First-principles data

At the BLYP+D3(BJ) level, Na4H3F [P4/mmm] (remark: without LO-TO splitting) shows a maximum zone-center phonon frequency (no LO-TO splitting) of 1008 1/cm.
According to DFT-PBEsol, ScInO3 [P63/mmc] (+1.5% biaxial strain in the (10-10) plane) has a calculated band gap of 2.26 eV.
According to DFT-PBEsol, CrSi (chromium monosilicide) [P213] has a DOS near E_F (about ±0.2 eV) of 1.055 states/eV per atom.
According to r²SCAN+rVV10, Bi2Se3 (dibismuth triselenide) [Pnma] (at 6 GPa) has a m_e* of 0.25 m_0. In experiments on Bi2Se3 (trigonal, R-3m) at ambient pressure, the electron mass is 0.15 m_e (density-of-states).